{"compound": "COS adsorbed on single-layer MoS2 without a substrate", "system": "associative (non-dissociative) adsorption at 0.72 nm⁻²", "method": "ωB97M-V//r2SCAN+rVV10", "remark": "not checked against measurements", "adsorption energy (negative if bound) [eV]": -0.26}
{"compound": "HCHO adsorbed on Co/Si-terminated CoSi(100)", "method": "r2SCAN+rVV10//rev-vdW-DF2", "remark": "the same calculation in rev-vdW-DF2 missed its lab check; the slab's lower magnetic state isn't used", "adsorption energy E_ads (negative = bound) [eV]": -1.71, "E_form (ref. CH4(g), H2O(g), H2(g)) [eV]": 0.90}
{"compound": "N2O on bare tetragonal rutile SnO2(110)", "system": "associative (non-dissociative) adsorption at 0.78 nm⁻²", "method": "r2SCAN+rVV10", "remark": "depends on the slab's thickness", "adsorption energy (negative if bound) [eV]": -0.65}
{"compound": "CH3N(CH3)CH2C(CH3)O/NiSi(010) (Ni/Si-terminated, axis convention b < a < c)", "method": "RPBE//rev-vdW-DF2", "remark": "the same calculation in rev-vdW-DF2 missed its lab check", "adsorption energy E_ads (negative = bound) [eV]": -1.17, "formation energy relative to CH4(g), H2O(g), NH3(g) and H2(g) [eV]": 5.20}
{"compound": "MeSH adsorbed on Co(0001), with a full layer of H in fcc hollows", "system": "associative (non-dissociative) adsorption at 1.19 nm⁻²", "method": "r2SCAN+rVV10", "remark": "not checked against measurements", "adsorption energy (negative if bound) [eV]": -0.31}
{"compound": "NH3 adsorbed on Ru(0001) precovered with 0.6 cymene per nm²", "system": "1.59 nm² cell, cymene: p-cymene", "method": "RPBE//rev-vdW-DF2", "remark": "the same calculation in rev-vdW-DF2 missed its lab check on clean surfaces", "adsorption energy E_ads (negative = bound) [eV]": -0.48}
{"compound": "SiHMe3 adsorbed on bare bixbyite In2O3(111)", "system": "associative (non-dissociative) adsorption at 0.56 nm⁻²", "method": "ωB97M-V//r2SCAN+rVV10", "remark": "not checked against measurements; at best metastable, as a reacted form is lower in r2SCAN+rVV10", "adsorption energy (negative if bound) [eV]": -0.84}
{"compound": "octafluorocyclobutane adsorbed on β-Si3N4(0001) with 6.0 NH2 and 6.0 NH per nm²", "system": "associative (non-dissociative) adsorption at 0.67 nm⁻²", "method": "ωB97M-V//r2SCAN+rVV10", "remark": "not checked against measurements", "adsorption energy (negative if bound) [eV]": -0.40}
{"compound": "HCl adsorbed on the bare (111) surface of Ge in a (2×2) adatom plus rest-atom reconstruction", "system": "associative (non-dissociative) adsorption at 0.60 nm⁻²", "method": "rev-vdW-DF2//r2SCAN+rVV10", "remark": "the same calculation in r2SCAN+rVV10 missed its lab check", "adsorption energy (negative if bound) [eV]": -0.27}
{"compound": "HI adsorbed on the Al-terminated θ-CuAl2(001) surface", "method": "rev-vdW-DF2", "remark": "this method missed its lab check; some starts fell apart, so it may be short-lived", "adsorption energy E_ads (negative = bound) [eV]": -0.33}
{"compound": "acetylacetone (enol) adsorbed on Si0.5Ge0.5(100), with OH on each dimer's Si and H on its Ge, on alternate sides of the row", "system": "coverage 0.82 per nm², intact", "method": "rev-vdW-DF2//r2SCAN+rVV10", "remark": "not checked against measurements; one random arrangement of the alloy; at best metastable, as a reacted form is lower in r2SCAN+rVV10", "adsorption energy (negative if bound) [eV]": -0.84}
{"compound": "O3 + clean bixbyite Y2O3(111) system", "system": "associative (non-dissociative) adsorption at 0.52 nm⁻²", "method": "r2SCAN+rVV10", "remark": "the gap nearly closes, so it's sensitive to the cell and method", "adsorption energy (negative if bound) [eV]": -1.96}
{"compound": "molecularly adsorbed 1,3-cyclopentadiene on Rh(111)", "method": "optB88-vdW//rev-vdW-DF2", "remark": "the same calculation in rev-vdW-DF2 missed its lab check", "adsorption energy E_ads (negative = bound) [eV]": -2.19, "E_f (vs. CH4(g), H2(g)) [eV]": 3.78}
{"compound": "BH3 adsorbate on a fluorinated α-Al2O3(0001) slab, 15.3 bridging F atoms/nm²", "system": "associative (non-dissociative) adsorption at 0.73 nm⁻²", "method": "RPBE-D3//r2SCAN+rVV10", "remark": "not checked against measurements; counts from the monomer, though the vapour can be largely dimers", "adsorption energy (negative if bound) [eV]": -0.15}
{"compound": "NH3 adsorbed on amorphous SiO2 with 2.1 OSiMe3 and 2.1 OH per nm²", "system": "coverage 0.69 per nm², intact", "method": "r2SCAN+rVV10", "remark": "not checked against measurements; distant slab atoms move, so it may depend on the cell's size; one small patch, and a learned potential made the glass; the surface is metastable, as it has a lower form", "adsorption energy (negative if bound) [eV]": -0.69}
{"compound": "Sn(NMe2)4 adsorbed on bare InP(110)", "system": "associative (non-dissociative) adsorption at 0.68 nm⁻²", "method": "ωB97M-V//r2SCAN+rVV10", "remark": "the same calculation in r2SCAN+rVV10 missed its lab check; partly dissociated, with a bond stretched by over 18%; at best metastable, as a reacted form is lower in r2SCAN+rVV10", "adsorption energy (negative if bound) [eV]": -2.24}
{"compound": "Ru(EtCp)2 adsorbed on 4H-SiC(0001), with one H on each top Si atom", "system": "associative (non-dissociative) adsorption at 1.02 nm⁻²", "method": "RPBE-D3//r2SCAN+rVV10", "remark": "not checked against measurements", "adsorption energy (negative if bound) [eV]": -0.64}
{"compound": "HI/HfSi(210) (Si termination, lattice parameters b < c < a)", "method": "r2SCAN+rVV10//rev-vdW-DF2", "remark": "the same calculation in rev-vdW-DF2 missed its lab check", "adsorption energy E_ads (negative = bound) [eV]": -0.78}
{"compound": "AlMe2Cl adsorbed on Mo(110), with half a layer of O in threefold hollows (2×1)", "system": "associative (non-dissociative) adsorption at 0.89 nm⁻²", "method": "r2SCAN+rVV10", "remark": "not checked against measurements; counts from the monomer, though the vapour can be largely dimers; at best metastable, as a reacted form is lower in r2SCAN+rVV10", "adsorption energy (negative if bound) [eV]": -2.13}
{"compound": "N2O adsorbed on Ni(111)", "method": "optB88-vdW//rev-vdW-DF2", "remark": "the same calculation in rev-vdW-DF2 missed its lab check", "adsorption energy E_ads (negative = bound) [eV]": -0.61, "E_form (ref. NH3(g), H2O(g), H2(g)) [eV]": 3.68}
{"compound": "bis(hexafluoroacetylacetonato)palladium adsorbed on bare Cu(111)", "system": "associative (non-dissociative) adsorption at 0.67 nm⁻²", "method": "r2SCAN+rVV10", "remark": "this method missed its lab check", "adsorption energy (negative if bound) [eV]": -2.08}
{"compound": "C2H2 adsorbed on fluorinated monoclinic HfO2(-111), with 18.3 F per nm²", "system": "coverage 0.76 per nm², intact", "method": "RPBE-D3//r2SCAN+rVV10", "remark": "not checked against measurements; the surface is metastable, as it has a lower form", "adsorption energy (negative if bound) [eV]": -0.23}
{"compound": "HCl adsorbed on GaN(0001) with OH on 3/4 of the top Ga atoms and H2O on the remaining 1/4", "system": "associative (non-dissociative) adsorption at 0.95 nm⁻²", "method": "RPBE-D3//r2SCAN+rVV10", "remark": "not checked against measurements; the slab has an unscreened polarization field; the surface is metastable, as it has a lower form; at best metastable, as a reacted form is lower in r2SCAN+rVV10", "adsorption energy (negative if bound) [eV]": -0.37}
{"compound": "atomic F adsorbed on hydroxylated monoclinic ZrO2(001), with 7.5 bridging OH per nm²", "system": "adsorbate density 0.93 nm^-2", "method": "r2SCAN+rVV10", "remark": "not checked against measurements; a bond of the surface opens", "adsorption energy (negative if bound) [eV]": -2.68, "E(adsorbate/surface) − E(surface) − ½E(F2) [eV]": -1.82}